DFT results

- NaCu3S2 (R-3m): optB88-vdW calculated E$_{gap}$ 0.00 eV
- monoclinic Cs$_{2}$SrSnGeS$_{4}$ (Cm): HSE06 calculated E$_{gap}$ 1.56 eV
- cubic Pd (Fm-3m): WC calculated E$_{gap}$ 0.00 eV; vs experiment: band gap = 0 eV (a metal, no gap)
- monoclinic C$_{6}$H$_{8}$N$_{2}$S$_{2}$ (P2$_{1}$/c), at 4.5 GPa: HISS+SOC calculated E$_{gap}$ 2.09 eV
- rhombohedral Zn$_{2}$SnSiO$_{6}$ (R3): GW (G₀W₀@PBE) calculated E$_{gap}$ 3.96 eV
- cubic MgZnCo$_{4}$S$_{8}$ (F-43m), ε$_{biax}$ = -1% in the (111) plane: GW (G₀W₀@r²SCAN) (remark: doubtful: the k-points may have missed a band edge, or a crossing of bands) calculated E$_{gap}$ 1.44 eV
- tetragonal Li$_{2}$MgPbS$_{4}$ (I-4): HSE12s calculated E$_{gap}$ 2.64 eV
- orthorhombic ordered Ge$_{0.5}$Si$_{0.5}$O$_{2}$ (Cmmm): GW (G₀W₀@HSE06) calculated E$_{gap}$ 6.67 eV
- tetragonal Hg$_{2}$ZnSTe$_{2}$ (I-4m2): vdW-DF2 calculated E$_{gap}$ 0.00 eV
- PtV2Te6 (C2/m): rev-vdW-DF2 calculated E$_{gap}$ 0.00 eV
- HgPb3S3Se (Pmmm): HSE06 calculated E$_{gap}$ 0.00 eV
- trigonal Ti$_{3}$SeTe$_{5}$ (P3m1), [1-100]–[11-20] shear strain: +4.5%: LDA calculated E$_{gap}$ 0.00 eV
- tetragonal Cu$_{2}$O (P4$_{2}$/mnm): HSE06 calculated E$_{gap}$ 0.00 eV; vs experiment: Cu2O (Pn-3m): band gap = 2.16 eV
- hexagonal AgAl$_{3}$ (P6$_{3}$/mmc): rSCAN calculated E$_{gap}$ 0.00 eV
- tetragonal ZrIr$_{2}$Au (P4/mmm), -2% uniaxial strain parallel to [001]: HSE06 calculated E$_{gap}$ 0.00 eV
- monoclinic In$_{2}$Al$_{2}$BP$_{5}$ (Cm), ε$_{biax}$ = +1.2% in the (010) plane: HSE06 calculated E$_{gap}$ 1.50 eV